{"formula": "orthorhombic MgSiN2", "sg": "Pna21", "case": "neutral Si vacancy, 32-atom cell", "xc": "PBE+D3(BJ)", "remark": "doubtful: the moment doesn't fit the electron count, so bands are partly filled on this k-mesh", "net magnetic moment of the simulation cell (spin only) [Bohr magnetons]": 2.979, "largest single-site spin moment (m_max) [Bohr magnetons]": 0.502}